zinc blende AlP (No. 216), H incorporated on the P sublattice (H_P), charge state 0, off-center H resembling a vacancy-interstitial pair, defect density 1e20 cm⁻³; HSE06 (partly with r2SCAN force constants) + T-matrix and Boltzmann transport (remark: the same calculation in r2SCAN missed its lab check); 300 K lattice thermal conductivity with phonon MFPs boundary-limited to 20 nm 9.82 W/m-K; 300 K lattice thermal conductivity with phonon MFPs boundary-limited to 100 nm 17.5 W/m-K; 300 K lattice thermal conductivity with phonon MFPs boundary-limited to 1000 nm 26.8 W/m-K
monoclinic HfO₂, Sc incorporated on the Hf sublattice (Sc_Hf), charge state -1, free-carrier scattering neglected, defect concentration 1×10²⁰ cm⁻³, lattice parameters a < b < c; PBEsol (partly with r2SCAN force constants) + T-matrix and Boltzmann transport (remark: the same calculation in r2SCAN missed its lab check on dopants that give free carriers; the defect's scattering is probably a little low; the host's anharmonic force constants fit less well than usual); lattice thermal conductivity along the a axis at 300 K 12.2 W/m-K; b-axis lattice thermal conductivity κ_lat at 300 K 14.0 W/m-K; κ_ph (⊥ ab, T = 300 K) 10.5 W/m-K
ZnInGaO4 (R3m), Sb on Zn's site, ordered model, charge +3, no free-carrier scattering, 1e20 defects/cm³, averaged over directions; HSE06 (partly with r2SCAN force constants) + T-matrix and Boltzmann transport (remark: the same calculation in r2SCAN missed its lab check on dopants that give free carriers; the real, disordered material conducts heat much less well); κ_L (300 K, defect mass perturbation only) 22.7 W/m-K
beta-SiC, interstitial Ti atom (Tiᵢ), q = +4, no scattering by free electrons or holes; HSE06 (partly with r2SCAN force constants) + T-matrix and Boltzmann transport (remark: the same calculation in r2SCAN missed its lab check on dopants that give free carriers; the defect's scattering is probably a little low; may not be converged in the phonon mesh; from a small supercell, whose images affect the defect strongly); κ_L at 300 K with 1 × 10¹⁷ defects/cm³ 539 W/m-K; phonon thermal conductivity at 300 K and a defect density of 1 × 10¹⁸ cm⁻³ 524 W/m-K; lattice thermal conductivity at 300 K for a defect concentration of 1 × 10¹⁹ cm⁻³ 430 W/m-K; 300 K lattice thermal conductivity at a defect density of 1E20 cm-3 234 W/m-K; κ_ph (T = 300 K, n_def = 1 × 10²¹ cm⁻³) 96.6 W/m-K
diamond cubic Si, substitutional Sn atom (Sn_Si), charge-neutral; PBEsol (partly with r2SCAN force constants) + T-matrix and Boltzmann transport (remark: the same calculation in r2SCAN missed its lab check); κ_L at 300 K with 1 × 10¹⁷ defects/cm³ 131 W/m-K; phonon thermal conductivity at 300 K and a defect density of 1 × 10¹⁸ cm⁻³ 126 W/m-K; lattice thermal conductivity at 300 K for a defect concentration of 1 × 10¹⁹ cm⁻³ 107 W/m-K; 300 K lattice thermal conductivity at a defect density of 1E20 cm-3 63.9 W/m-K; κ_ph (T = 300 K, n_def = 1 × 10²¹ cm⁻³) 23.3 W/m-K
w-AlN, Hf incorporated on the Al sublattice (Hf_Al), q = +1, without phonon-carrier scattering, orientational average; r2SCAN + T-matrix and Boltzmann transport (remark: this method missed its lab check on dopants that give free carriers; the defect's scattering is probably a little low); κ_L at 300 K with 1 × 10¹⁷ defects/cm³ 341 W/m-K; phonon thermal conductivity at 300 K and a defect density of 1 × 10¹⁸ cm⁻³ 318 W/m-K; lattice thermal conductivity at 300 K for a defect concentration of 1 × 10¹⁹ cm⁻³ 242 W/m-K; 300 K lattice thermal conductivity at a defect density of 1E20 cm-3 114 W/m-K; κ_ph (T = 300 K, n_def = 1 × 10²¹ cm⁻³) 29.7 W/m-K
zinc blende InP, Mn incorporated on the In sublattice (Mn_In), defect density 1e20 cm-3, -1 charge state, 5 unpaired spins, electron-phonon scattering not included; HSE06 (partly with r2SCAN force constants) + T-matrix and Boltzmann transport (remark: the same calculation in r2SCAN missed its lab check on dopants that give free carriers; the defect's scattering is probably a little low; leaves out scattering by the defect's spin or reorientation; the change in the bonds probably reaches beyond the atoms calculated); 300 K lattice thermal conductivity with phonon MFPs boundary-limited to 20 nm 4.30 W/m-K; 300 K lattice thermal conductivity with phonon MFPs boundary-limited to 100 nm 10.5 W/m-K; 300 K lattice thermal conductivity with phonon MFPs boundary-limited to 1000 nm 23.8 W/m-K
cubic BAs, W incorporated on the B sublattice (W_B), q = -1, W relaxed into a vacancy–W_i-like complex, phonon–electron scattering omitted, n_def = 1 × 10^20 cm^-3; r2SCAN + T-matrix and Boltzmann transport (remark: this method missed its lab check on dopants that give free carriers; rough, as its electronic state depends on the k-points); 300 K lattice thermal conductivity with phonon MFPs boundary-limited to 20 nm 12.3 W/m-K; 300 K lattice thermal conductivity with phonon MFPs boundary-limited to 100 nm 21.2 W/m-K; 300 K lattice thermal conductivity with phonon MFPs boundary-limited to 1000 nm 29.8 W/m-K